Computed values

Crystal	Case	Theory	Remark	log₁₀ of the reaction probability per gas-surface collision at 300 °C, without blocking by the layer
Cl transfer to the surface (NbCl₅* → NbCl₄* + Cl*) on the Si-terminated NbSi₂(101̄2) slab with a preadsorbed I layer of 5.2 atoms nm⁻²	periodic surface cell of 1.53 square nanometres	harmonic transition-state theory on r²SCAN+rVV10//rev-vdW-DF2	the same calculation in rev-vdW-DF2 missed its lab check on clean surfaces' barriers; any barrier to entering the layer is left out; only an estimate, as no saddle converged; may be too fast, as any rise to the separated fragments isn't counted	-0.2